With vdW-DF-cx, we obtain for RuPt2Mo4Nb in P-4m2 a calculated band gap of 0.00 eV.
With PBEsol+D3, we obtain for AgAlC4P2N2 in Cmm2 a calculated band gap of 3.24 eV.